## Br2CoO3Sb2, lead at the antimony position (Pb_Sb) in a sheet, 25% Pb doping
vdW-DF2 results
remark: not the ground state
net spin moment of the cell: 7 μB
largest spin moment on one atom: 2.674 μB